Calculated properties

Formula & Symmetry & Theory & Result \\
\hline
C2H20GaNO14S2 & P21 & r2SCAN+rVV10 & average N Bader charge -1.10 e; average H Bader charge 0.47 e; average Ga Bader charge 2.11 e; average C Bader charge 0.26 e; average O Bader charge -1.36 e; average S Bader charge 4.07 e \\
Hf2 Ni1 Pt9 & P4/mmm & DFT-r2SCAN & Hf 5d electron count per atom (filled states) 2.9; centre of gravity of the occupied Hf 5d states with respect to the Fermi energy -3.88 eV; Ni 3d electron count per atom (filled states) 8.5; centre of gravity of the occupied Ni 3d states with respect to the Fermi energy -2.72 eV; Pt 5d electron count per atom (filled states) 8.9; centre of gravity of the occupied Pt 5d states with respect to the Fermi energy -3.59 eV \\